Computed values

compound  space group  system  theory  remark  formation energy [eV]
SnPt₆Mg  P4/mmm  neutral Mg-on-Sn antisite, 32 atoms per supercell, pure elements as reference  PET-OMAD-S (machine-learned potential)  -  -0.63
Mg₂BaSb₂  C2/c  neutral O interstitial defect, 40 atoms per supercell, pure elements as reference  HSE06 hybrid DFT  doubtful: it includes the strain energy of another functional's geometry  -2.51
Zr₄C₂NO  R-3m  neutral N-site vacancy, 32 atoms per supercell, pure elements as reference  r2SCAN+D3(BJ)  -  3.48
Pd₃Fe  I4/mmm  neutral Pd-on-Fe antisite, iron-rich, 32 atoms/cell  DFT (PBEsol)  -  0.26